First-principles data

monoclinic InCr2Y6N3 in C2/m, #12 / PBEsol (remark: not the ground state) / compression modulus 76 GPa
tetragonal Cu4BP in P4/mmm, #123 / SevenNet-l3i5 (machine-learned potential) / compression modulus 154 GPa
trigonal ordered Rb0.5Cs0.5CdAs in P-3m1, #164 / PBEsol / compression modulus 28 GPa
L12 AlCu3 / PBEsol / compression modulus 155 GPa
tetragonal In2BP3 in I-4m2, #119 / SOGGA / compression modulus 88 GPa
monoclinic PbHgCu2SSe3 in Cm, #8 / PBEsol / compression modulus 61 GPa
orthorhombic ZrHf2Sc9 in Immm, #71 / MACE-MPA-0 (machine-learned potential) / compression modulus 56 GPa
orthorhombic Ga2AlRh3Ir3Sc3 in Imm2, #44 / MACE-MPA-0 (machine-learned potential) / compression modulus 190 GPa
rhombohedral LaCaAsS in R3m, #160 / PET-OMAD-S (machine-learned potential) / compression modulus 61 GPa
tetragonal ordered LaRuGe0.5Si0.5 in P4mm, #99 / PET-MAD-S 1.6 (machine-learned potential) / compression modulus 58 GPa
ScInAlN3 in P3m1 / PBEsol / compression modulus 213 GPa
orthorhombic Au4LaCa in Imm2, #44 / PBEsol / compression modulus 88 GPa
cubic TaRhBa2O6 in Fm-3m, #225 / r2SCAN / compression modulus 178 GPa
Cd3HgZnSTe4 in Cm / Stillinger-Weber (force field) / compression modulus 49 GPa
rhombohedral ordered Zr0.25Ti0.75Se2 in R-3m, #166 / rVV10 / compression modulus 34 GPa
monoclinic Ir3Na3SeS5 in Cm, #8 / PET-OMAD-S (machine-learned potential) / compression modulus 68 GPa